DFT results

With r²SCAN ΔSCF, we obtain for a Si–Si defect pair (SiHf–SiHf) in hafnon (HfSiO4) (charge 0, atom: O with 1 Si at 1.60 Å and 1 Hf at 2.10 Å, 2.7 Å from the defect) (remark: such values missed their lab check) a core-level O 1s binding-energy shift (relative to the perfect crystal) of -1.30 eV, an initial-state part of the O 1s shift (relative to the perfect crystal) of -1.29 eV and a final-state (screening) part of the O 1s shift (relative to the perfect crystal) of -0.01 eV. With r²SCAN ΔSCF, we obtain for an O atom (neighbours Ga at 1.84 Å (which has 4 O), Ga at 1.88 Å (5 O), Zn at 2.02 Å (5 O), Zn at 2.25 Å (5 O)) in amorphous oxide with a metal composition of In:Ga:Zn = 1:1:4 (non-defective cell, melt-quench realization 6) (remark: not checked against measurements; a learned potential made the glass) a core-level O 1s binding-energy shift (relative to its element's mean in the defect-free film) of 0.08 eV. Calculations on an O atom (bonded to 3 Al at 1.77 to 1.87 Å; 2.4 Å from the defect's centre; 5.3 Å into the amorphous Al2O3 from the other interface) at an O vacancy (charge 0; 5.2 Å into the amorphous Al2O3 from the interface) in a stack of amorphous Al2O3/amorphous InGa3Zn2O8 heterostructure with r²SCAN ΔSCF on HSE06 geometries (remark: atoms' shifts narrowly missed their lab check; one small model of the interface) yield a core-level O 1s binding-energy shift (relative to the same atom without the defect) of -0.04 eV. With PBEsol ΔSCF on r²SCAN+rVV10 geometries, we obtain for an O atom (in C9H17N2O3Zr; bonded to C and O, and to Zr of the surface) of the adsorbed product of the step O-Zr(C5H5)(NMe2)2* + O3 → O-Zr(C5H5)(NMe2)(NMeCH2-OOOH)* (earlier: ZrCp(NMe2)3 binds at O-H and loses NMe2 as HNMe2) on hydroxylated monoclinic ZrO2(-111) surface (4.5 bridging OH/nm²) (adsorbed at an areal density of 0.75/nm²) (remark: not checked against measurements; the product may have lower forms; less sure, as electrons probably drifted into a level that the hole pulls down) a core-level O 1s binding-energy shift (relative to O bonded to O in gaseous O3) of -3.78 eV. With LAK ΔSCF on r²SCAN geometries, we obtain for an O atom (neighbours In at 2.11 Å (which has 5 O), In at 2.17 Å (6 O), In at 2.26 Å (5 O), Zn at 2.27 Å (5 O)) in amorphous In-Zn-O with In:Zn = 2:1 (non-defective cell, melt-quench realization 5) (remark: not checked against measurements; a learned potential made the glass) a core-level O 1s binding-energy shift (relative to its element's mean in the defect-free film) of -0.21 eV. With HSE06 ΔSCF on r²SCAN geometries, we obtain for an O atom (of a hydroxyl; neighbours Ga at 1.86 Å (which has 4 O), Ga at 1.91 Å (5 O); H at 0.991 Å; 0.99 Å from the defect) at interstitial H (charge -1; as a hydroxyl; nearest metals Ga at 2.5 Å, Ga at 2.5 Å, Ga at 2.7 Å, Ga at 3.2 Å and Ga at 3.2 Å) in amorphous Ga2O3 (remark: a learned potential made the glass; metals trap two of the electrons; without the cell's charged background, about 0.2 eV higher per unit of positive charge) a core-level O 1s binding-energy shift (relative to its element's mean in the defect-free film) of 0.40 eV. With HSE06 ΔSCF on r²SCAN+rVV10 geometries, we obtain for an O atom (bonded to H and C; donating an H bond to N) of intact adsorbed HCOOH on clean GaN(10-10) (adsorbed at an areal density of 1.01/nm²) (remark: not checked against measurements; at best metastable, as a reacted form is lower) a core-level O 1s binding-energy shift (relative to O bonded to H and C in gaseous HCOOH) of -3.93 eV. With HSE06 ΔSCF on r²SCAN geometries, we obtain for an O atom (neighbours Ga at 1.87 Å (which has 4 O), Ga at 1.88 Å (5 O), Ga at 1.90 Å (3 O); 2.64 Å from the defect) at interstitial H (charge -1; as H on metal; nearest metals Ga at 1.5 Å, Ga at 3.0 Å, Ga at 3.0 Å, Ga at 3.2 Å and Ga at 3.3 Å) in amorphous In-Ga-O with In:Ga = 1:5 (remark: not checked against measurements; a learned potential made the glass; usually not the lowest form at this charge; without the cell's charged background, about 0.2 eV higher per unit of positive charge) a core-level O 1s binding-energy shift (relative to its element's mean in the defect-free film) of 0.09 eV.